Computed values

RuBiK₂O₆ (No. 225) (using the K₂NbRuO₆ cell parameters) was studied in PBEsol+DMFT, where its largest lasting moment of a d shell in the paramagnet equals 2.344 μB and its largest instantaneous moment of a d shell equals 2.657 μB.

Within PBEsol+DMFT, NiFe₂B (No. 82) is found to have a largest lasting moment of a d shell in the paramagnet of 1.613 μB, a largest instantaneous moment of a d shell of 2.283 μB and a mass enhancement of the quasiparticles of 2.934.

Within PBEsol+DMFT, CrTi₄N₄ (No. 87) (+3.6% (001) biaxial strain) is found to have a largest lasting moment of a d shell in the paramagnet of 2.487 μB and a largest instantaneous moment of a d shell of 3.004 μB.

Ti₂YN₃ (No. 139) (-1% (001) biaxial strain) was studied in PBEsol+DMFT, where its largest lasting moment of a d shell in the paramagnet equals 0.107 μB, its largest instantaneous moment of a d shell equals 1.419 μB and its mass enhancement of the quasiparticles equals 1.208.

Within PBEsol+DMFT, RuCrTa₂ (No. 123) is found to have a largest lasting moment of a d shell in the paramagnet of 0.104 μB, a largest instantaneous moment of a d shell of 1.778 μB and a mass enhancement of the quasiparticles of 1.113.

Hf3TiFe8 (R3m) (+0.75% biaxial strain in the (10-10) plane) was studied in PBEsol+DMFT, where its largest lasting moment of a d shell in the paramagnet equals 0.796 μB, its largest instantaneous moment of a d shell equals 1.950 μB and its mass enhancement of the quasiparticles equals 1.910.

Within PBEsol+DMFT, TiO₂(B) (strained +2.25% in shear between [001] and [010]) is found to have a largest lasting moment of a d shell in the paramagnet of 0.014 μB and a largest instantaneous moment of a d shell of 1.176 μB.

VZrHf₂N₄ (No. 47) (at 12 GPa) was studied in PBEsol+DMFT, where its largest lasting moment of a d shell in the paramagnet equals 2.001 μB and its largest instantaneous moment of a d shell equals 2.448 μB.

Within PBEsol+DMFT, Sc3MoHf3N8 (R-3m) is found to have a largest lasting moment of a d shell in the paramagnet of 0.436 μB, a largest instantaneous moment of a d shell of 1.748 μB and a mass enhancement of the quasiparticles of 1.202.

Within PBEsol+DMFT, RuCaO₄ (No. 141) (-2% (001) biaxial strain) is found to have a largest lasting moment of a d shell in the paramagnet of 1.243 μB and a largest instantaneous moment of a d shell of 1.937 μB.

BaAl2TiO6 (P4/mmm) (on the lattice of BaAl2HfO6) was studied in PBEsol+DMFT, where its largest lasting moment of a d shell in the paramagnet equals 0.032 μB and its largest instantaneous moment of a d shell equals 1.183 μB.

Nb₂HfN (No. 36) was studied in PBEsol+DMFT, where its largest lasting moment of a d shell in the paramagnet equals 0.147 μB, its largest instantaneous moment of a d shell equals 1.739 μB and its mass enhancement of the quasiparticles equals 1.092.

CuMnSi₂ (No. 4) was studied in PBEsol+DMFT, where its largest lasting moment of a d shell in the paramagnet equals 0.079 μB, its largest instantaneous moment of a d shell equals 1.805 μB and its mass enhancement of the quasiparticles equals 1.256.

Within PBEsol+DMFT, PtRh₃ (No. 139) is found to have a largest lasting moment of a d shell in the paramagnet of 0.148 μB, a largest instantaneous moment of a d shell of 1.313 μB and a mass enhancement of the quasiparticles of 1.195.

TiHf2VO8 (C222) was studied in PBEsol+DMFT, where its largest lasting moment of a d shell in the paramagnet equals 0.985 μB and its largest instantaneous moment of a d shell equals 1.535 μB.

Within PBEsol+DMFT, ordered Zr₀.₅Ti₀.₅Co (No. 225) is found to have a largest lasting moment of a d shell in the paramagnet of 0.513 μB, a largest instantaneous moment of a d shell of 1.617 μB and a mass enhancement of the quasiparticles of 1.716.

PdTe₂ (No. 164) (strained +1.5% in shear between [0001] and [1-100]) was studied in PBEsol+DMFT, where its largest lasting moment of a d shell in the paramagnet equals 0.032 μB, its largest instantaneous moment of a d shell equals 0.817 μB and its mass enhancement of the quasiparticles equals 1.018.

Ni₆PdFe₅ (No. 65) was studied in PBEsol+DMFT, where its largest lasting moment of a d shell in the paramagnet equals 2.398 μB and its largest instantaneous moment of a d shell equals 2.673 μB.

MoLiPO (No. 51) was studied in PBEsol+DMFT, where its largest lasting moment of a d shell in the paramagnet equals 0.629 μB, its largest instantaneous moment of a d shell equals 1.846 μB and its mass enhancement of the quasiparticles equals 1.588.

ZnRuY₂C (No. 123) (-2% (100) biaxial strain) was studied in PBEsol+DMFT, where its largest lasting moment of a d shell in the paramagnet equals 0.000 μB, its largest instantaneous moment of a d shell equals 1.510 μB and its mass enhancement of the quasiparticles equals 1.040.

Cr₂OSBr₂ (No. 59) (at 1 GPa) was studied in PBEsol+DMFT, where its largest lasting moment of a d shell in the paramagnet equals 3.084 μB and its largest instantaneous moment of a d shell equals 3.261 μB.

Within PBEsol+DMFT, Mn₂HfAs₂ (No. 139) (-0.5% (110) biaxial strain) is found to have a largest lasting moment of a d shell in the paramagnet of 0.418 μB, a largest instantaneous moment of a d shell of 1.929 μB and a mass enhancement of the quasiparticles of 1.453.

Within PBEsol+DMFT, Ga₃NbZr₄ (No. 139) is found to have a largest lasting moment of a d shell in the paramagnet of 0.000 μB, a largest instantaneous moment of a d shell of 1.660 μB and a mass enhancement of the quasiparticles of 1.010.

Within PBEsol+DMFT, PdBaS₂O (No. 63) is found to have a largest lasting moment of a d shell in the paramagnet of 0.132 μB, a largest instantaneous moment of a d shell of 0.964 μB and a mass enhancement of the quasiparticles of 1.099.